| formula | system | functional | result |
|---|---|---|---|
| [Cr(NH$_{3}$)(H$_{2}$O)$_{5}$]3+ (solvent: water) | oct., spin mult. 4 | ωB97M-V/SMD//B3LYP-D4 with no outer waters | IAO net charge q(Cr) 1.61 e; intrinsic atomic orbital charge on the ammonia ligand 0.30 e; average H2O ligand charge (IAO) 0.22 e; IAO charge on the most positive H 0.457 e; N$_{α}$ − N$_{β}$ on Cr 2.98 |
| [CrF$_{4}$]2− in water | square planar, quintet | ωB97M-V/SMD//B3LYP-D4 with no outer waters | IAO net charge q(Cr) 1.23 e; IAO charge per coordinated F (avg.) -0.81 e; N$_{α}$ − N$_{β}$ on Cr 3.87 |
| aqueous [CrCl2(OH)3(H2O)]²⁻ | octahedral, quartet | ωB97M-V/SMD//B3LYP-D4 with no outer waters | IAO net charge q(Cr) 1.39 e; IAO charge per coordinated Cl (avg.) -0.74 e; mean IAO fragment charge per hydroxido ligand -0.66 e; IAO fragment charge of coordinated H2O 0.08 e; IAO charge on the most positive H 0.415 e; N$_{α}$ − N$_{β}$ on Cr 2.91 |
| [Cr(NH$_{3}$)$_{2}$(H$_{2}$O)$_{4}$]3+ (solvent: water) | oct., spin mult. 4 | ωB97M-V/SMD//B3LYP-D4 with no outer waters | IAO net charge q(Cr) 1.58 e; average net charge per ammonia ligand from IAO population analysis 0.29 e; average H2O ligand charge (IAO) 0.21 e; IAO charge on the most positive H 0.455 e; N$_{α}$ − N$_{β}$ on Cr 3.02 |
| aqueous [CrO2F4]²⁻ | octahedral, singlet | ωB97M-V/SMD//B3LYP-D4 with no outer waters | IAO net charge q(Cr) 1.57 e; IAO charge per coordinated F (avg.) -0.68 e; mean IAO charge per oxido ligand -0.42 e |